DFT results

Calculations on C10H12N2O4S (space group P-1) with r2SCAN+rVV10 yield a C11 of 18.4 GPa, a C12 of 7.0 GPa, a C13 of 12.9 GPa, a C22 of 21.7 GPa, a C23 of 9.5 GPa and a C33 of 45.5 GPa.
Calculations on Sr<sub>6</sub>Te<sub>3</sub>Se<sub>2</sub>S (space group C2/m) with r2SCAN+rVV10 yield a C44 of 41.4 GPa, a C55 of 23.2 GPa, a C66 of 21.6 GPa, a C15 of 9.4 GPa, a C25 of -5.1 GPa and a C35 of -4.4 GPa.
With r2SCAN, we obtain for AlHf4N3 (space group P63/mmc) a C11 of 381 GPa, a C12 of 122 GPa, a C13 of 128 GPa, a C33 of 331 GPa and a C44 of 158 GPa.
With r2SCAN+rVV10, we obtain for ZnBeTe<sub>2</sub> (space group Pmn2<sub>1</sub>) a C44 of 27.0 GPa, a C55 of 25.4 GPa and a C66 of 32.4 GPa.
With r2SCAN+rVV10, we obtain for CsBaPS<sub>4</sub> (space group Pnma) a C44 of 15.3 GPa, a C55 of 15.2 GPa and a C66 of 9.3 GPa.
Calculations on Cu<sub>2</sub>Sc<sub>2</sub>Ge<sub>4</sub>O<sub>13</sub> (space group P2<sub>1</sub>/m) with r2SCAN yield a C46 of 5.8 GPa.
With r2SCAN, we obtain for AgAu5Si (space group P4/mmm) a C11 of 166 GPa, a C12 of 125 GPa, a C13 of 120 GPa, a C33 of 178 GPa, a C44 of 30.5 GPa and a C66 of 27.7 GPa.
Calculations on ZnIn<sub>2</sub> (space group I4/mcm) with r2SCAN yield a C11 of 57.4 GPa, a C12 of 42.4 GPa, a C13 of 44.7 GPa, a C33 of 77.3 GPa, a C44 of 11.4 GPa and a C66 of 7.2 GPa.
Calculations on Cu2InGaS4 (space group I-42m) with r2SCAN yield a C11 of 108 GPa, a C12 of 70.3 GPa, a C13 of 65.6 GPa, a C33 of 104 GPa, a C44 of 44.2 GPa and a C66 of 48.4 GPa.
With r2SCAN, we obtain for Mg<sub>2</sub>Pt<sub>3</sub>In (space group P-3m1) (remark: elastically unstable) a C11 of 211 GPa, a C12 of 122 GPa, a C13 of 95.4 GPa, a C33 of 249 GPa, a C44 of 8.0 GPa and a C14 of -51.4 GPa.
Calculations on Sc6Pt5In (space group Cmmm) with r2SCAN yield a C44 of 26.0 GPa, a C55 of 54.9 GPa and a C66 of 25.1 GPa.
With r2SCAN, we obtain for V4Ru5In (space group P4/mmm) a C11 of 362 GPa, a C12 of 164 GPa, a C13 of 173 GPa, a C33 of 289 GPa, a C44 of 104 GPa and a C66 of 103 GPa.